DFT results

rev-vdW-DF2 gives Cu6 cluster adsorbed on monolayer WS2 (lowest form found, unreacted with the surface) (remark: the same calculation in r2SCAN+rVV10 missed its lab check) a −E_form per atom of the adsorbed cluster, relative to isolated adatoms (positive = stable) of 1.16 eV, an adatom detachment energy (one atom, final state an isolated adatom) of 1.87 eV, an E/atom above the bulk metal of 1.32 eV, an Eb/n relative to isolated gas-phase atoms (positive = bound) of 2.28 eV, an energy to split into supported clusters of 4 and 2 atoms of 2.22 eV and an energy to split into supported clusters of 3 and 3 atoms of 2.68 eV. PBEsol gives Ru_5 on clean RuO2(110) (lowest form found, unreacted with the surface) (remark: the same calculation in r2SCAN+rVV10 missed its lab check; the slab's magnetism may be an artefact) a −E_form per atom of the adsorbed cluster, relative to isolated adatoms (positive = stable) of 1.32 eV, an adatom detachment energy (one atom, final state an isolated adatom) of 1.71 eV, an E/atom above the bulk metal of 1.75 eV and an Eb/n relative to isolated gas-phase atoms (positive = bound) of 6.01 eV. rev-vdW-DF2 gives a 2-atom Ta cluster adsorbed on H-passivated Si(100)-2×1, one H bonded to every dimer atom (lowest form found, including any reaction with the surface) (remark: the same calculation in r2SCAN+rVV10 missed its lab check; it reacts with the surface, and a lower structure may well be missing) a −E_form per atom of the adsorbed cluster, relative to isolated adatoms (positive = stable) of 0.88 eV, an E/atom above the bulk metal of 2.36 eV and an Eb/n relative to isolated gas-phase atoms (positive = bound) of 5.89 eV. rev-vdW-DF2 predicts that In_4 on clean MgO(100) (lowest form found, unreacted with the surface) (remark: the same calculation in r2SCAN+rVV10 missed its lab check) has a −E_form per atom of the adsorbed cluster, relative to isolated adatoms (positive = stable) of 1.06 eV, an adatom detachment energy (one atom, final state an isolated adatom) of 1.98 eV, an Eb/n relative to isolated gas-phase atoms (positive = bound) of 1.77 eV and an energy to split into supported clusters of 2 and 2 atoms of 1.88 eV. rev-vdW-DF2 predicts that the clean α-Al2O3(0001) surface with an adsorbed Mo_4 cluster (lowest form found, unreacted with the surface) (remark: the same calculation in r2SCAN+rVV10 missed its lab check) has a −E_form per atom of the adsorbed cluster, relative to isolated adatoms (positive = stable) of 2.62 eV, an adatom detachment energy (one atom, final state an isolated adatom) of 3.26 eV, an E/atom above the bulk metal of 2.56 eV, an Eb/n relative to isolated gas-phase atoms (positive = bound) of 4.20 eV and an energy to split into supported clusters of 2 and 2 atoms of 3.11 eV. rev-vdW-DF2 gives Pd_3/graphene (lowest form found, unreacted with the surface) (remark: the same calculation in r2SCAN+rVV10 missed its lab check) a −E_form per atom of the adsorbed cluster, relative to isolated adatoms (positive = stable) of 0.45 eV, an adatom detachment energy (one atom, final state an isolated adatom) of 0.80 eV, an E/atom above the bulk metal of 2.25 eV and an Eb/n relative to isolated gas-phase atoms (positive = bound) of 1.77 eV. RPBE predicts that a supported Al_3 cluster on bare θ-TaN(0001), Ta-terminated (lowest form found, unreacted with the surface) (remark: the same calculation in r2SCAN+rVV10 missed its lab check) has a −E_form per atom of the adsorbed cluster, relative to isolated adatoms (positive = stable) of 0.33 eV, an adatom detachment energy (one atom, final state an isolated adatom) of 0.74 eV, an E/atom above the bulk metal of -0.63 eV and an Eb/n relative to isolated gas-phase atoms (positive = bound) of 3.79 eV. RPBE predicts that a 3-atom Pt cluster on bare W-terminated WC(0001) (lowest form found, unreacted with the surface) (remark: the same calculation in r2SCAN+rVV10 missed its lab check) has a −E_form per atom of the adsorbed cluster, relative to isolated adatoms (positive = stable) of 0.01 eV, an adatom detachment energy (one atom, final state an isolated adatom) of 0.09 eV, an E/atom above the bulk metal of -0.87 eV and an Eb/n relative to isolated gas-phase atoms (positive = bound) of 5.70 eV. r2SCAN+rVV10 gives Ag3 cluster on Mo(110) (lowest form found, unreacted with the surface) (remark: this method missed its lab check) a −E_form per atom of the adsorbed cluster, relative to isolated adatoms (positive = stable) of 0.11 eV, an adatom detachment energy (one atom, final state an isolated adatom) of 0.21 eV, an E/atom above the bulk metal of -0.01 eV and an Eb/n relative to isolated gas-phase atoms (positive = bound) of 3.18 eV. PBEsol gives a 3-atom Ru cluster on bare Ti-terminated TiN(111) (lowest form found, unreacted with the surface) (remark: the same calculation in r2SCAN+rVV10 missed its lab check; includes a change of the slab's own moment; the program warned about an electronic state; the slab's magnetism may be an artefact) a −E_form per atom of the adsorbed cluster, relative to isolated adatoms (positive = stable) of 0.01 eV and an adatom detachment energy (one atom, final state an isolated adatom) of 0.05 eV. PBEsol predicts that a 2-atom Mo cluster on monolayer MoS2 (lowest form found, unreacted with the surface) (remark: the same calculation in r2SCAN+rVV10 missed its lab check; rests on an intact structure that is metastable against reacting with the surface) has a −E_form per atom of the adsorbed cluster, relative to isolated adatoms (positive = stable) of 1.14 eV, an adatom detachment energy (one atom, final state an isolated adatom) of 2.27 eV, an E/atom above the bulk metal of 4.00 eV and an Eb/n relative to isolated gas-phase atoms (positive = bound) of 3.12 eV. r2SCAN+rVV10 predicts that Ru2 cluster on Cu(111) (lowest form found, unreacted with the surface) (remark: this method missed its lab check) has a −E_form per atom of the adsorbed cluster, relative to isolated adatoms (positive = stable) of 0.68 eV, an adatom detachment energy (one atom, final state an isolated adatom) of 1.36 eV, an E/atom above the bulk metal of 2.54 eV and an Eb/n relative to isolated gas-phase atoms (positive = bound) of 4.13 eV. rev-vdW-DF2 gives a 3-atom Ir cluster on hydroxylated monoclinic HfO2(-111), with 2.3 terminal OH and 2.3 bridging OH per nm² (lowest form found, including any reaction with the surface) (remark: the same calculation in r2SCAN+rVV10 missed its lab check; may include a change of the surface itself; it reacts with the surface, and a lower structure may well be missing) a −E_form per atom of the adsorbed cluster, relative to isolated adatoms (positive = stable) of 1.12 eV, an E/atom above the bulk metal of 2.87 eV and an Eb/n relative to isolated gas-phase atoms (positive = bound) of 4.84 eV. HSE06+D3(BJ)//r2SCAN+rVV10 gives a 4-atom W nanocluster on the clean (10-10) face of wurtzite-type ZnO (lowest form found, unreacted with the surface) (remark: the same calculation in r2SCAN+rVV10 missed its lab check; rests on an intact structure that is metastable against reacting with the surface; the program warned about an electronic state) a −E_form per atom of the adsorbed cluster, relative to isolated adatoms (positive = stable) of 2.18 eV, an Eb/n relative to isolated gas-phase atoms (positive = bound) of 4.92 eV and an energy to split into supported clusters of 2 and 2 atoms of 2.80 eV. r2SCAN+rVV10 predicts that a 3-atom Sb cluster on bare β-Mo2N(001) (lowest form found, unreacted with the surface) (remark: this method missed its lab check; the slab's magnetism may be an artefact) has a −E_form per atom of the adsorbed cluster, relative to isolated adatoms (positive = stable) of -0.65 eV, an adatom detachment energy (one atom, final state an isolated adatom) of -0.19 eV and an Eb/n relative to isolated gas-phase atoms (positive = bound) of 4.07 eV. r2SCAN+rVV10 gives a 3-atom silver cluster adsorbed on the hydrogen-passivated 4H-SiC(0001) surface (one H per outermost Si) (lowest form found, unreacted with the surface) (remark: this method missed its lab check) a −E_form per atom of the adsorbed cluster, relative to isolated adatoms (positive = stable) of 0.90 eV, an adatom detachment energy (one atom, final state an isolated adatom) of 1.03 eV, an E/atom above the bulk metal of 1.90 eV and an Eb/n relative to isolated gas-phase atoms (positive = bound) of 1.27 eV. RPBE gives Ag_3 on clean TaC(100) (lowest form found, unreacted with the surface) (remark: the same calculation in r2SCAN+rVV10 missed its lab check) a −E_form per atom of the adsorbed cluster, relative to isolated adatoms (positive = stable) of 0.22 eV, an adatom detachment energy (one atom, final state an isolated adatom) of 0.39 eV, an E/atom above the bulk metal of 0.64 eV and an Eb/n relative to isolated gas-phase atoms (positive = bound) of 1.38 eV. r2SCAN+rVV10 gives In_2 cluster on α-cristobalite SiO2(101) with 4.9 single silanols per nm² (lowest form found, unreacted with the surface) (remark: this method missed its lab check) a −E_form per atom of the adsorbed cluster, relative to isolated adatoms (positive = stable) of 0.40 eV, an adatom detachment energy (one atom, final state an isolated adatom) of 0.80 eV and an Eb/n relative to isolated gas-phase atoms (positive = bound) of 1.08 eV. r2SCAN+rVV10 predicts that a 4-atom Ru cluster on bare IrO2(110) (lowest form found, unreacted with the surface) (remark: this method missed its lab check; may include a change of the surface itself; the thin slab distorts) has a −E_form per atom of the adsorbed cluster, relative to isolated adatoms (positive = stable) of 1.11 eV and an adatom detachment energy (one atom, final state an isolated adatom) of 2.10 eV. r2SCAN+rVV10 gives a 2-atom Cu cluster on the bare (001) surface of tetragonal, β-Mo2N-type W2N (lowest form found, unreacted with the surface) (remark: this method missed its lab check; the program warned about an electronic state; the slab's magnetism may be an artefact; the surface is metastable, as it has a lower form) a −E_form per atom of the adsorbed cluster, relative to isolated adatoms (positive = stable) of -0.28 eV, an adatom detachment energy (one atom, final state an isolated adatom) of -0.56 eV, an E/atom above the bulk metal of 0.52 eV and an Eb/n relative to isolated gas-phase atoms (positive = bound) of 3.62 eV. r2SCAN+rVV10 gives a 5-atom W cluster on bare TiC(100) (lowest form found, unreacted with the surface) (remark: this method missed its lab check) a −E_form per atom of the adsorbed cluster, relative to isolated adatoms (positive = stable) of 1.19 eV, an adatom detachment energy (one atom, final state an isolated adatom) of 1.13 eV, an E/atom above the bulk metal of 2.13 eV and an Eb/n relative to isolated gas-phase atoms (positive = bound) of 6.22 eV. PBEsol predicts that a 5-atom Ta cluster on bare GaN(10-10) (lowest form found, unreacted with the surface) (remark: the same calculation in r2SCAN+rVV10 missed its lab check; a larger cell may hold a lower, longer shape; rests on an intact structure that is metastable against reacting with the surface) has a −E_form per atom of the adsorbed cluster, relative to isolated adatoms (positive = stable) of 0.50 eV, an adatom detachment energy (one atom, final state an isolated adatom) of 0.65 eV, an E/atom above the bulk metal of 1.90 eV, an Eb/n relative to isolated gas-phase atoms (positive = bound) of 7.04 eV and an energy to split into supported clusters of 3 and 2 atoms of 2.42 eV. RPBE gives Ir5 cluster on W(110) (lowest form found, unreacted with the surface) (remark: the same calculation in r2SCAN+rVV10 missed its lab check) a −E_form per atom of the adsorbed cluster, relative to isolated adatoms (positive = stable) of 0.15 eV, an adatom detachment energy (one atom, final state an isolated adatom) of 0.30 eV, an E/atom above the bulk metal of -0.62 eV, an Eb/n relative to isolated gas-phase atoms (positive = bound) of 7.15 eV and an energy to split into supported clusters of 3 and 2 atoms of 0.67 eV. RPBE gives Sn6 cluster on Ti(0001) (lowest form found, unreacted with the surface) (remark: the same calculation in r2SCAN+rVV10 missed its lab check; the slab's magnetism may be an artefact) a −E_form per atom of the adsorbed cluster, relative to isolated adatoms (positive = stable) of 0.01 eV, an adatom detachment energy (one atom, final state an isolated adatom) of 0.01 eV, an Eb/n relative to isolated gas-phase atoms (positive = bound) of 3.79 eV, an energy to split into supported clusters of 4 and 2 atoms of -0.09 eV and an energy to split into supported clusters of 3 and 3 atoms of -0.10 eV.